Computed values

At the r2SCAN meta-GGA level, a single F atom inserted into amorphous W2C (avg. over cells, site of lowest energy) (remark: a most stable site has a host atom moved to another place, and a lower one may have been missed; a learned potential made the glass) shows a d_min(F–host) of 2.15 Å and a number of host atoms coordinating F of 4.